DFT results

With DFT-r2SCAN, we obtain for Cl migration by the interstitial mechanism in WN (Pm-3m) (at rest Cl takes a site of N and pushes that atom out, at the highest saddle for diffusion in three dimensions, Cl next to 3 N and 2 W) a closest Cl-N contact of 1.83 angstrom, a closest Cl-W contact of 2.36 angstrom and a distance from Cl to the nearest ideal N lattice site of 1.17 angstrom.